DFT results

1. bare Pt(111), reaction Ru(tmm)(CO)3 → Ru(tmm)(CO)2* + CO* (Ru(tmm)(CO)3 = tricarbonyl(trimethylenemethane)ruthenium) at a full inhibitor layer of aniline (bound by aniline → aniline*; 1.8 per nm²), 1.67 nm² cell, gas at 10 Pa: transition-state theory on optB88-vdW//r²SCAN+rVV10 (remark: not checked against measurements; from a constrained structure, not a true saddle; the inhibitors move aside, over an unknown barrier; the top may be a constrained point on the way into the layer; with estimated vibrations) common logarithm of the forward reaction rate coefficient (per second, from the adsorbed state) at 250 °C 5.8
2. Ru (0001), bare, reaction MeSH → CH3S* + H* (by C-H scission; MeSH = methanethiol), 1.01 nm² supercell, gas pressure 10 Pa: transition-state theory on rev-vdW-DF2//r²SCAN+rVV10 (remark: this method missed its lab check on sticking probabilities; with estimated vibrations) common logarithm of the forward reaction rate coefficient (per second, from the adsorbed state) at 250 °C 7.5
3. methylated a-SiO₂ (SiOCH model) with 2.8 Si-CH₃ and 1.4 OH per nm², reaction C-H* + RuO4 → C-(RuO4·H)* at a full inhibitor layer of bis(dimethylamino)dimethylsilane (bound by SiMe2(NMe2)2 + H* → SiC4H12N* + C2H7N; 0.7 per nm²), 1.45 nm² supercell, gas pressure 10 Pa: transition-state theory on optB88-vdW//r²SCAN+rVV10 (remark: not checked against measurements; one patch of a glass that a learned potential made; the slab may have a lower form; with estimated vibrations) common logarithm of the forward reaction rate coefficient (per second, from the adsorbed state) at 250 °C -0.8
4. clean TiN(100), reaction pyrrole → C4H4N* + H* (by C-H scission, with the H going to the surface's N), 1.16 nm² supercell, gas pressure 10 Pa: transition-state theory on rev-vdW-DF2//r²SCAN+rVV10 (remark: this method missed its lab check on sticking probabilities; its electronic state is in doubt; with estimated vibrations) common logarithm of the forward reaction rate coefficient (per second, from the adsorbed state) at 250 °C 1.9
5. bare W(110), reaction [S]* + Mo(PhEt)2 → [S]Mo(PhEt)* + PhEt (Mo(PhEt)2 = bis(ethylbenzene)molybdenum) at a full inhibitor layer of butanethiol (bound by BuSH → C4H9* + S* + ½ H2; 2.7 per nm²), 1.48 nm² cell, gas at 10 Pa: transition-state theory on optB88-vdW//r²SCAN+rVV10 (remark: not checked against measurements; from a constrained structure, not a true saddle; with estimated vibrations) common logarithm of the forward reaction rate coefficient (per second, from the adsorbed state) at 250 °C -8.4
6. a-Si₃N₄ with an areal density of 4.3 per nm² for NH₂ and 4.3 per nm² for NH, reaction N-H* + MoCl5 → N-MoCl4* + HCl at a full inhibitor layer of octylphosphonic acid (bound by OctPO3H2 + NH2* → PC8H18O3* + NH3; 4.3 per nm²), 1.16 nm² supercell, gas pressure 10 Pa: transition-state theory on HSE06-D3(BJ)//r²SCAN+rVV10 (remark: not checked against measurements; from a constrained structure, not a true saddle; its edge-sharing tetrahedra may be unusually reactive; one patch of a glass that a learned potential made; other bonds change too; the slab has a lower form; with estimated vibrations) common logarithm of the forward reaction rate coefficient (per second, from the adsorbed state) at 400 °C -23.1
7. amorphous HfO2 with 6.7 OH per nm², reaction O-H* + HfCl4 → O-HfCl3* + HCl at a full inhibitor layer of ethanol (bound by EtOH + OH* → C2H5O* + H2O; 5.9 per nm²), less one molecule per cell,, 1.19 nm² cell, gas at 10 Pa: transition-state theory on ωB97M-V//r²SCAN+rVV10 (remark: not checked against measurements; one patch of a glass that a learned potential made; with estimated vibrations) common logarithm of the forward reaction rate coefficient (per second, from the adsorbed state) at 250 °C 2.8
8. Cu (111), bare, reaction Hf(OtBu)4 → Hf(OtBu)3* + OtBu* (Hf(OtBu)4 = tetrakis(tert-butoxo)hafnium) at a full inhibitor layer of butylphosphonic acid (bound by BuPO3H2 → PC4H10O3* + ½ H2; 5.4 per nm²), 1.48 nm² supercell, gas pressure 10 Pa: transition-state theory on rev-vdW-DF2//r²SCAN+rVV10 (remark: not checked against measurements; a structure isn't fully relaxed; a surface atom is drawn up, over an unknown barrier; from a constrained structure, not a true saddle; its electronic state is in doubt; with estimated vibrations) common logarithm of the forward reaction rate coefficient (per second, from the adsorbed state) at 250 °C -26.2
9. Cu2O(100) with 5.6 bridging OH per nm² (a model of copper's native oxide), reaction Ru(tmm)(CO)3 → Ru(tmm)(CO)2* + CO (Ru(tmm)(CO)3 = tricarbonyl(trimethylenemethane)ruthenium) at a full inhibitor layer of aniline (bound by aniline + OH* → C6H6N* + H2O; 4.2 per nm²), 1.43 nm² cell, gas at 10 Pa: transition-state theory on optB88-vdW//r²SCAN+rVV10 (remark: not checked against measurements; from a constrained structure, not a true saddle; with estimated vibrations) common logarithm of the forward reaction rate coefficient (per second, from the adsorbed state) at 250 °C -28.1
10. amorphous Al2O3 with 7.2 OH per nm², carrying the product of Mo(C6H6)2 → Mo(C6H6)* + C6H6, reaction Mo(C6H6)* + H2 → MoH(C6H6·H)*, 1.11 nm² cell, gas at 10 Pa: transition-state theory on HSE06-D3(BJ)//r²SCAN+rVV10 (remark: not checked against measurements; a lower path may exist; one patch of a glass that a learned potential made; the precursor's own reaction is doubtful; the slab has a lower form; with estimated vibrations) common logarithm of the forward reaction rate coefficient (per second, from the adsorbed state) at 250 °C 2.6
11. amorphous Ta2O5 with 4.7 OH per nm², reaction O-[C4H12NSi]* + MoO2Cl2 → O-MoOCl2(O[C4H12NSi])* at a full inhibitor layer of bis(dimethylamino)dimethylsilane (bound by SiMe2(NMe2)2 + H* → SiC4H12N* + C2H7N; 3.1 per nm²), 1.27 nm² cell, gas at 10 Pa: transition-state theory on rev-vdW-DF2//r²SCAN+rVV10 (remark: not checked against measurements; one patch of a glass that a learned potential made; the slab has a lower form; with estimated vibrations) common logarithm of the forward reaction rate coefficient (per second, from the adsorbed state) at 400 °C -4.1
12. Mo (110), bare, reaction AcOH → C2H3O2* + H* (by C-H scission; AcOH = acetic acid), 1.12 nm² supercell, gas pressure 10 Pa: transition-state theory on optB88-vdW//r²SCAN+rVV10 (remark: r2SCAN+rVV10 missed its lab check on sticking probabilities; the adsorbed molecule has a nearly broken bond; with estimated vibrations) common logarithm of the forward reaction rate coefficient (per second, from the adsorbed state) at 250 °C 6.5